{"formula": "La2Au3Ga5", "sg": "#115", "case": "neutral lanthanum antisite on the gallium site (site 1 of 4), 30-atom cell, from the pure elements", "xc": "MACE-MPA-0 (machine-learned potential)", "formation enthalpy [eV]": -0.01}
{"formula": "Ba2CuGeSi2", "sg": "#69", "case": "neutral germanium vacancy, 24-atom cell, from the pure elements", "xc": "HSE", "remark": "doubtful: it includes the strain energy of another functional's geometry", "formation enthalpy [eV]": 2.39}
{"formula": "Mn2Cr3AlS8", "sg": "R-3m", "case": "neutral S interstitial, 28-atom cell, from the pure elements", "xc": "PET-OMat-S (machine-learned potential)", "formation enthalpy [eV]": 1.86}
{"formula": "ordered Sn0.1Ge0.9", "sg": "#119", "case": "neutral germanium vacancy (site 1 of 5), 30-atom cell, Ge-rich", "xc": "r²SCAN-L", "remark": "doubtful: it includes the strain energy of another functional's geometry", "formation enthalpy [eV]": 2.51}
{"formula": "Mg5PdZn2", "sg": "#69", "case": "neutral magnesium vacancy (6-fold site), 32-atom cell, from the pure elements", "xc": "r²SCAN", "formation enthalpy [eV]": 0.62}
{"formula": "MgTi2Pt2", "sg": "P4/mbm", "case": "neutral Mg-on-Ti antisite, 30-atom cell, from the pure elements", "xc": "r²SCAN", "formation enthalpy [eV]": 0.58}
{"formula": "ordered Sn0.5Si0.125Ge0.375", "sg": "#25", "case": "neutral germanium vacancy (next to 2 Ge and 2 Sn), 32-atom cell, from the pure elements", "xc": "GGA-PBEsol", "formation enthalpy [eV]": 0.66}
{"formula": "Sr3Bi2Se6", "sg": "#166", "case": "neutral selenium vacancy (next to 6 Sr), 33-atom cell, from the pure elements", "xc": "r²SCAN+D4", "remark": "doubtful: it includes the strain energy of another functional's geometry", "formation enthalpy [eV]": 5.10}
{"formula": "VIr2Co", "sg": "#123", "case": "neutral iridium vacancy, 32-atom cell, from the pure elements", "xc": "r²SCAN+SOC", "formation enthalpy [eV]": 3.10}
{"formula": "Ba2GaSnAs", "sg": "#2", "case": "neutral barium vacancy (10-fold site), 30-atom cell, from the pure elements", "xc": "BEEF-vdW", "remark": "doubtful: it includes the strain energy of another functional's geometry", "formation enthalpy [eV]": 3.60}
{"formula": "Nb3VRu4", "sg": "#123", "case": "neutral vanadium vacancy, 32-atom cell, from the pure elements", "xc": "HSE", "remark": "doubtful: it includes the strain energy of another functional's geometry", "formation enthalpy [eV]": 2.74}
{"formula": "Rb2AgBr3", "sg": "#62", "case": "neutral silver vacancy, 48-atom cell, from the pure elements", "xc": "DFT-LDA", "remark": "doubtful: it includes the strain energy of another functional's geometry", "formation enthalpy [eV]": 1.31}
{"formula": "NbWMoCo5", "sg": "#38", "case": "neutral molybdenum antisite on the tungsten site, 32-atom cell, from the pure elements", "xc": "r²SCAN", "formation enthalpy [eV]": -0.01}
{"formula": "Y8Ge5Te", "sg": "#82", "case": "neutral carbon in an interstitial position, 28-atom cell, from the pure elements", "xc": "rev-vdW-DF2", "remark": "doubtful: it includes the strain energy of another functional's geometry", "formation enthalpy [eV]": 0.90}
{"formula": "SrAl2S4", "sg": "#66", "case": "neutral sulfur vacancy (site 2 of 2), 28-atom cell, from the pure elements", "xc": "optPBE-vdW", "formation enthalpy [eV]": 3.86}
{"formula": "La2Rh2Pd4B", "sg": "#123", "case": "neutral palladium vacancy (13-fold site), 36-atom cell, from the pure elements", "xc": "HSE", "remark": "doubtful: it includes the strain energy of another functional's geometry", "formation enthalpy [eV]": 1.72}
{"formula": "Ga3Al3N5As", "sg": "#156", "case": "neutral aluminum vacancy (site 3 of 3), 48-atom cell, from the pure elements", "xc": "r²SCAN+SOC", "remark": "doubtful", "formation enthalpy [eV]": -1.42}
{"formula": "ordered Zr1.5Ti1.5Au", "sg": "#25", "case": "neutral zirconium vacancy (site 2 of 2), 32-atom cell, from the pure elements", "xc": "r²SCAN+D3(BJ)+SOC", "remark": "doubtful: it includes the strain energy of another functional's geometry", "formation enthalpy [eV]": 2.26}
{"formula": "ordered Zr0.75Ti0.25N", "sg": "#139", "case": "neutral hydrogen in an interstitial position, 32-atom cell, from the pure elements", "xc": "r²SCAN", "formation enthalpy [eV]": 1.61}
{"formula": "Mg3Pd4Al", "sg": "#139", "case": "neutral magnesium vacancy (14-fold site), 32-atom cell, from the pure elements", "xc": "GGA-PBEsol", "formation enthalpy [eV]": 2.22}
{"formula": "MgNi4Al8", "sg": "#12", "case": "neutral nickel antisite on the aluminum site (14-fold site), 26-atom cell, from the pure elements", "xc": "HSE", "remark": "doubtful: it includes the strain energy of another functional's geometry", "formation enthalpy [eV]": 0.12}
{"formula": "YIrZn4", "sg": "#216", "case": "neutral iridium vacancy, 24-atom cell, from the pure elements", "xc": "TM", "remark": "doubtful: it includes the strain energy of another functional's geometry", "formation enthalpy [eV]": 3.18}
{"formula": "In6N5As", "sg": "#156", "case": "neutral indium vacancy (site 3 of 6), 36-atom cell, from the pure elements", "xc": "r²SCAN", "formation enthalpy [eV]": 5.20}
{"formula": "Co3Si2", "sg": "#187", "case": "neutral cobalt vacancy (next to 5 Co and 6 Si), 30-atom cell, Co-rich", "xc": "GGA-PBEsol", "formation enthalpy [eV]": 1.67}
{"formula": "WTi3Mo2C6", "sg": "C2/m", "case": "neutral C vacancy (next to 2 Mo, 3 Ti and 1 W), 36-atom cell, from the pure elements", "xc": "r²SCAN", "formation enthalpy [eV]": -0.03}
{"formula": "MgZrNb2O8", "sg": "#5", "case": "neutral oxygen vacancy (site 2 of 4), 24-atom cell, from the pure elements", "xc": "r²SCAN+rVV10", "formation enthalpy [eV]": 5.68}
{"formula": "Ta2Pd9Te", "sg": "P4/mmm", "case": "neutral O interstitial, 24-atom cell, from the pure elements", "xc": "r²SCAN", "formation enthalpy [eV]": -0.95}
{"formula": "Cs3SO4F", "sg": "P-43m", "case": "neutral O vacancy, 36-atom cell, from the pure elements", "xc": "WC", "remark": "doubtful: it includes the strain energy of another functional's geometry", "formation enthalpy [eV]": 2.97}
{"formula": "Au3Ag2In", "sg": "#187", "case": "neutral indium antisite on the silver site, 24-atom cell, from the pure elements", "xc": "MS-PBEl", "remark": "doubtful: it includes the strain energy of another functional's geometry", "formation enthalpy [eV]": -0.25}
{"formula": "Zr2TiS6", "sg": "P-3m1", "case": "neutral Ti vacancy, 36-atom cell, from the pure elements", "xc": "r²SCAN", "remark": "doubtful: it includes the strain energy of another functional's geometry", "formation enthalpy [eV]": 8.09}
{"formula": "ScCu9Al2", "sg": "#12", "case": "neutral aluminum antisite on the copper site (7-fold site), 36-atom cell, from the pure elements", "xc": "HSE", "remark": "doubtful: it includes the strain energy of another functional's geometry", "formation enthalpy [eV]": -0.71}
{"formula": "NaBaScSi2O7", "sg": "#11", "case": "neutral oxygen vacancy (site 4 of 5), 24-atom cell, from the pure elements", "xc": "GGA-PBEsol", "formation enthalpy [eV]": 5.81}